Task: estimate the r²SCAN result for Zr2MoO6F2 in Cmm2.
Answer: electronic contribution to the dielectric constant 4.59

Task: estimate the r2SCAN+D4 result for ordered W<sub>0.5</sub>Mo<sub>0.5</sub>S<sub>2</sub> in P-6m2.
Answer: smallest energy separation to the next band among states near the valence band maximum 0.58 eV, lowest hole effective mass in any crystal direction 0.68 m₀, largest principal effective mass of holes 0.88 m₀, energy separation between the highest and second-highest valence bands at the VBM k-point 1.12 eV and average in-plane hole effective mass 0.68 m₀

Q: What does r²SCAN give for KAsO2 in Pbcm?
A: The ρ is 3.37 g/cm3 and the cohesive energy of the solid is 4.02 eV per atom.

Task: estimate the DD-r2SCANH with spin-orbit coupling result for PbSiO<sub>4</sub> in I4<sub>1</sub>/amd.
Answer: smallest vertical gap relative to the band gap E<sub>g</sub>, both from DD-r2SCANH 0.00 eV

Task: estimate the r²SCAN result for NaReN2 in P63/mmc (temperature: 300).
Answer: largest principal value of the r2SCAN BTE lattice thermal conductivity tensor at 300 K 101.64 W m⁻¹ K⁻¹, κ<sub>lat</sub> along the lowest-conductivity axis (T = 300 K, r²SCAN) 9.39 W m⁻¹ K⁻¹, κ<sub>L</sub>,max/κ<sub>L</sub>,min (r2SCAN, 300 K) 10.8, direction-averaged phonon thermal conductivity of the isotopically pure crystal at 300 K from the Boltzmann transport equation with r2SCAN 72.25 W m⁻¹ K⁻¹, mode-averaged phonon linewidth normalized by frequency at 300 K with the r2SCAN meta-GGA 0.5 % and proportion of heat-carrying phonon scattering due to four-phonon interactions in an r2SCAN BTE calculation at 300 K 10 %

Q: What does r²SCAN give for YIn<sub>7</sub>P<sub>8</sub> in F-43m?
A: The ΔE<sub>f</sub> is -0.5 eV per atom.

Task: estimate the time-dependent LDA result for RbH<sub>4</sub>Cl<sub>5</sub> in I-4.
Answer: TDDFT principal electron energy-loss peak position 21.5 eV

Q: What does r2SCAN+rVV10 give for RbPbIBr<sub>2</sub> in P4/mbm?
A: The average volume per atom is 40 Å^3/atom.

Task: estimate the r²SCAN result for Mg2NbBO6 in Pnma.
Answer: average volume per atom 10 Å^3/atom

Q: What does HSE give for MoTiBi₂O₈ in C2?
A: The net magnetization is 0.0 μ_B/atom.

Task: estimate the r2SCAN+rVV10 result for RbHf<sub>2</sub>Se<sub>6</sub> in Immm.
Answer: solar absorptance of a flat surface 59 %, Q<sub>LSP</sub> (−ε′/ε″) at 633 nm 0.00, reflectance R at λ = 633 nm 40 %, daylight transmittance at a film thickness of 200 nm 3 % and difference in %R between polarizations (λ = 633 nm) 42 points

Q: What does r²SCAN give for Sr<sub>2</sub>YSbO<sub>6</sub> in R-3?
A: The average volume per atom is 14 Å^3/atom.

Q: What does r2SCAN+rVV10 give for Be(BF4)F in C2?
A: The net magnetization is 0.0 μ_B/atom.

Task: estimate the r²SCAN result for Pb6Sn(CO3)7 in P63.
Answer: ΔE<sub>f</sub> -1.4 eV per atom

As measured, Ag2S (P21/c) has a band gap of 0.9 eV (300 K).
Task: estimate the r²SCAN result for Ag<sub>2</sub>S in P2<sub>1</sub>2<sub>1</sub>2<sub>1</sub>.
Answer: theoretical energy band gap 0.0 eV

Q: What does r²SCAN give for Li2BeSi in P63/mmc?
A: The ΔE<sub>f</sub> is -0.2 eV per atom.

Q: What does r²SCAN give for Cd<sub>2</sub>PI in P-42c?
A: The r2SCAN-calculated ε<sub>inf</sub> is 6.42.

Q: What does r²SCAN give for zinc-blende IrN?
A: The ρ is 14.02 g/cm3, the E<sub>compound</sub> − E<sub>competing</sub> phases is 757 meV atom⁻¹, the cohesive energy of the solid is 5.21 eV per atom and the DOS at E<sub>F</sub> is 0.62 per eV per atom.

Q: What does r²SCAN give for SrNbO<sub>2</sub>N in Ima2?
A: The effective mass of electrons is 0.33 m₀.

Q: What does self-consistent phonons (a learned potential corrected by r2SCAN+rVV10, on DFT's structure as the potential relaxed it when warm) give for suredaite (PbSnS<sub>3</sub>) (temperature: 300)?
A: The minimum static SCPH frequency in the supercell at 300 K with a machine-learned potential corrected to r2SCAN is 20 cm-1, the static ω of the softest cell-doubling phonon (T = 300 K, SCPH, r²SCAN-corrected ML potential) is 20 cm-1, the static frequency of the lowest-lying zone-centre optic mode at 300 K by SCPH with an interatomic potential corrected to the r2SCAN level is 31 cm-1, the lattice anharmonicity σ at 300 K calculated by SCPH with an r2SCAN+rVV10-corrected machine-learning force field is 0.26, the V(300 K) from SCPH with an ML potential corrected to r²SCAN is 23.72 Å^3/atom and the vibrational contribution to the free energy at 300 K by SCPH with an interatomic potential corrected to the r2SCAN level is -25.0 meV atom⁻¹.

Q: What does r2SCAN+rVV10 give for GeIr2Se3 in P21?
A: The ΔE<sub>f</sub> is -0.5 eV per atom.

Q: What does r²SCAN give for Pd<sub>2</sub>PtCd in P4/mmm?
A: The average volume per atom is 16 Å^3/atom.

Task: estimate the r2SCAN+rVV10 result for Na<sub>6</sub>H<sub>2</sub>TeS in I-42m.
Answer: ρ 2.60 g/cm3 and cohesive energy of the solid 2.51 eV per atom

Task: estimate the r²SCAN result for CsIn(OH)4 in C2.
Answer: ρ 4.32 g/cm3, E<sub>compound</sub> − E<sub>competing</sub> phases 37 meV atom⁻¹ and cohesive energy of the solid 3.75 eV per atom

Q: What does r²SCAN give for Li<sub>2</sub>Cd<sub>2</sub>AlP<sub>3</sub> in Imm2?
A: The largest principal effective mass of holes is 2.67 m₀, the energy separation between the highest and second-highest valence bands at the VBM k-point is 0.16 eV, the smallest vertical gap to the next band up among states near the conduction band edge is 0.65 eV, the smallest energy separation to the next band among states near the valence band maximum is 0.07 eV and the average effective mass of the heavier carrier is 0.40 m₀.

Task: estimate the r2SCAN, from the optical spectrum result for Mg<sub>2</sub>PdZn in Fm-3m.
Answer: ħω_p (Drude) 8.22 eV

Q: What does r²SCAN give for Li<sub>2</sub>Mg<sub>3</sub>As<sub>3</sub> in I-4m2?
A: The ρ is 2.99 g/cm3, the E<sub>compound</sub> − E<sub>competing</sub> phases is 141 meV atom⁻¹, the cohesive energy of the solid is 2.81 eV per atom and the DOS at E<sub>F</sub> is 0.49 per eV per atom.

Task: estimate the r²SCAN result for Hg<sub>3</sub>Ga<sub>2</sub>S<sub>2</sub>Br<sub>4</sub> in P-1.
Answer: r2SCAN starting-point direct band gap 2.57 eV

Task: estimate the r²SCAN result for YAlSiS in P3m1.
Answer: ρ 3.22 g/cm3, E<sub>compound</sub> − E<sub>competing</sub> phases 75 meV atom⁻¹ and cohesive energy of the solid 4.93 eV per atom

Task: estimate the r2SCAN+rVV10 result for Nb<sub>4</sub>C<sub>2</sub>PCl<sub>2</sub> in R3m.
Answer: ΔE<sub>f</sub> -1.1 eV per atom

Task: estimate the PBE, from the optical spectrum result for YPdGa in Pnma (wavelength: 633, thickness: 10).
Answer: ħω_p (Drude) 3.78 eV

Q: What does r²SCAN give for Sr<sub>2</sub>AuTaO<sub>6</sub> in I4/m?
A: The theoretical energy band gap is 0.9 eV.